DFT results

According to r²SCAN, a single Ar atom inserted into amorphous Ti$_{37}$Al$_{27}$C$_{36}$ (in one cell, at the highest saddle of the easiest endless path, with nearby atoms Ti 2.30, C 2.48, Al 2.56, Ti 2.63 Å away) (remark: a learned potential made the glass; no mode is imaginary here, as the unstable one also moves the host) has a frequency of the lowest of three localized Ar vibrations with the host held fixed of 144 cm-1, a ν$_2$ of Ar (fixed host, ν$_1$ ≤ ν$_2$ ≤ ν$_3$) of 190 cm-1 and a highest of the three local vibrational mode (LVM) frequencies of Ar in the frozen host of 340 cm-1.